Computed values

## ordered ZrSe$_{0.5}$S$_{2.5}$ (Pm)
r2SCAN+rVV10 results
density: 4.06 g/cm³
energy above competing phases: 3 meV/atom
cohesive energy: 5.17 eV/atom

## protactinium monocarbide (Fm-3m)
PBEsol results
density: 12.71 g/cm³
energy above competing phases: -30 meV/atom
states at Fermi level: 0.81 per eV per atom

## LiV3O8 (P21/m)
r2SCAN+rVV10 results
density: 3.63 g/cm³
energy above competing phases: -8 meV/atom
cohesive energy: 5.81 eV/atom

## Al$_{4}$BaO$_{7}$ (C2/c)
r2SCAN results
density: 3.58 g/cm³
energy above competing phases: 17 meV/atom
cohesive energy: 6.33 eV/atom

## Cr$_{5}$Mo (Cmmm)
r2SCAN results
density: 7.38 g/cm³
energy above competing phases: 80 meV/atom
cohesive energy: 3.76 eV/atom
states at Fermi level: 0.19 per eV per atom

## SnZnCu$_{2}$Te$_{2}$Se$_{2}$ (C2)
r2SCAN+rVV10 results
density: 5.92 g/cm³
energy above competing phases: 36 meV/atom
cohesive energy: 3.32 eV/atom

## β-pentalithium aluminate
r2SCAN results
density: 2.27 g/cm³
energy above competing phases: 6 meV/atom
cohesive energy: 4.67 eV/atom
expt.: Li5AlO4 (phase not stated): density 2.22 g/cm³

## Ti$_{2}$HfGe (Cmcm)
r2SCAN results
density: 8.14 g/cm³
energy above competing phases: -1 meV/atom
cohesive energy: 5.46 eV/atom
states at Fermi level: 0.69 per eV per atom

## AgPdHf$_{4}$ (P4/mmm)
r2SCAN results
density: 13.00 g/cm³
energy above competing phases: 2 meV/atom
cohesive energy: 5.76 eV/atom
states at Fermi level: 0.59 per eV per atom

## Ag$_{3}$SrO$_{4}$ (Pm-3n)
r2SCAN results
density: 7.09 g/cm³
energy above competing phases: -4 meV/atom
cohesive energy: 3.70 eV/atom
states at Fermi level: 0.36 per eV per atom

## ZrHf$_{2}$N$_{4}$ (Pnma)
r2SCAN+rVV10 results
density: 10.40 g/cm³
energy above competing phases: 51 meV/atom
cohesive energy: 7.39 eV/atom

## Ti$_{2}$NdLiO$_{6}$ (Pmc2$_{1}$)
r2SCAN results
density: 5.06 g/cm³
energy above competing phases: 13 meV/atom

## Ni$_{2}$GdO$_{4}$ (Fd-3m)
r2SCAN+U results
density: 6.77 g/cm³
energy above competing phases: 192 meV/atom
states at Fermi level: 0.52 per eV per atom

## CuNi$_{7}$ (Fm-3m)
r2SCAN results
density: 9.29 g/cm³
energy above competing phases: 28 meV/atom
cohesive energy: 4.53 eV/atom
states at Fermi level: 1.11 per eV per atom

## CoFe$_{3}$ (P4/mmm)
r2SCAN results
density: 8.21 g/cm³
energy above competing phases: 5 meV/atom
cohesive energy: 4.81 eV/atom
states at Fermi level: 0.31 per eV per atom

## GaMg (I4$_{1}$/a)
r2SCAN results
density: 4.12 g/cm³
energy above competing phases: 8 meV/atom
cohesive energy: 2.44 eV/atom
states at Fermi level: 0.31 per eV per atom

## Sn$_{2}$Cu$_{5}$ (Cmcm)
PBEsol results
density: 8.90 g/cm³
energy above competing phases: 25 meV/atom
states at Fermi level: 0.35 per eV per atom

## cesium magnesium phosphate (Pnma)
r2SCAN results
density: 3.49 g/cm³
energy above competing phases: -50 meV/atom
cohesive energy: 5.18 eV/atom

## YTlS$_{2}$ (R-3m)
r2SCAN+rVV10 results
density: 5.76 g/cm³
energy above competing phases: -38 meV/atom
cohesive energy: 4.95 eV/atom

## Zn$_{3}$Ag$_{4}$ (I4/mmm)
r2SCAN results
density: 9.39 g/cm³
energy above competing phases: 21 meV/atom
states at Fermi level: 0.26 per eV per atom

## rubidium hydrosulfide (P2$_{1}$/m)
r2SCAN+rVV10 results
density: 2.56 g/cm³
energy above competing phases: 13 meV/atom
cohesive energy: 3.00 eV/atom

## Al$_{2}$Cu$_{5}$Pd (P4/mmm)
r2SCAN results
density: 7.95 g/cm³
energy above competing phases: 46 meV/atom
cohesive energy: 4.13 eV/atom
states at Fermi level: 0.26 per eV per atom

## double perovskite Ba2NiMoO6 (Fm-3m)
r2SCAN+U results
density: 6.64 g/cm³
energy above competing phases: -23 meV/atom

## Sr3Ta2O8 (R-3m)
r2SCAN results
density: 6.11 g/cm³
energy above competing phases: 95 meV/atom
cohesive energy: 6.60 eV/atom